DFT results

B1 MgO in which 1 Mg atoms are replaced by Zr and 2 more by Li, in 16 formula units, minimum-energy configuration among those sampled, fully optimized, Cm symmetry, a ≤ b ≤ c in pseudocubic notation; LDA (remark: not checked against measurements); a-axis length 4.180 Å; lattice parameter b 4.190 Å; c 4.194 Å; formula-unit volume 18.36 Å³
planar-constrained hexagonal h-AlN doped with Zr on 6.25% of cation sites and charge-balanced by 2.08% cation vacancies, in-plane cell vectors of the wurtzite phase's (0001) plane scaled by +2% biaxial strain, one special quasi-random Al44Zr3N48 cell; LDA (remark: not checked against measurements); cell length a 3.196 Å; lattice parameter c 4.290 Å
(Li, P)-codoped AlN in the rocksalt structure (12.5% and 12.5% of cation sites, respectively), zero pressure, one Al36Li6P6N48 SQS; LDA (remark: not checked against measurements); cell length a 3.995 Å
rutile TiO2 with 1 In for Ti and 1 Sb for Ti in 16 formula units, lowest arrangement found, stress-free, space group Fmm2, the ideal rutile cell's axes a ≤ b; LDA (remark: not checked against measurements; the rutile cell can't hold a distortion that may lower it); a-axis length 4.580 Å; lattice parameter b 4.580 Å; c 2.954 Å; formula-unit volume 30.98 Å³